- ZnTi4N5 (I4/m): isotropic Eliashberg theory in r2SCAN superconducting critical temperature Tc (isotropic Migdal–Eliashberg, r2SCAN) 5.3 K
- TaKO2F (02-21) surface (P3_121): r²SCAN (remark: perhaps lowered by a distortion) surface energy per unit area 0.73 J/m^2
- Al7Ag2 (2-1-12) surface (P-31m): r²SCAN surface energy per unit area 0.87 J/m^2
- InLiTe2 (R-3m): r2SCAN+rVV10 net magnetization 0.00 μB/atom
- Si: r²SCAN density ρ 2.31 g/cm^3, energy relative to competing phases 0 meV atom⁻¹, cohesive energy of the solid 4.67 eV/atom [experimental value: density 2.33 g/cm³ (bulk), cohesive energy 450 kJ/mol (heat of vaporisation)]
- Fe9Ta7Sb8 (F-43m): r²SCAN bulk elastic modulus 177 GPa
- LiSbO2 (P2_1/c), gap: G0W0: the Bethe-Salpeter equation (on r2SCAN's bands, from G0W0's gap) computed lowest dipole-allowed excitonic transition energy (using the G_0W_0 gap) 4.45 eV
- ZnBa2TeO6 (Fm-3m): HSE06 computed direct band gap 2.76 eV, density ρ 6.94 g/cm^3, energy relative to competing phases -25 meV atom⁻¹
- HfIn6S8 (Fm-3m): r2SCAN+rVV10 bulk elastic modulus 56 GPa
- Zn2Nb (P6_3/mmc): r²SCAN density ρ 8.39 g/cm^3, energy relative to competing phases -25 meV atom⁻¹, cohesive energy of the solid 3.34 eV/atom, density of states at the Fermi level 0.39 per eV per atom
- RhLa4H12 (Im-3m): a learned potential, harmonic, on a structure that the potential relaxed and DFT didn't MLIP-predicted lowest ω_opt(Γ) (< 0 if imaginary) 52 1/cm, ML-potential frequency of the top Gamma-point phonon excluding the LO shift 1445 1/cm, lowest cell-doubling zone-boundary phonon frequency (MLIP, imaginary modes shown as negative) 53 1/cm, imaginary soft-mode frequency from an ML potential (most negative value, 0 if none) 0 1/cm, MLIP maximum phonon frequency 1445 1/cm, ⟨ωph⟩ (ML potential) 644 1/cm
- Ti2CsSbO6 (11-23) surface (P6_3): r²SCAN surface energy per unit area 0.44 J/m^2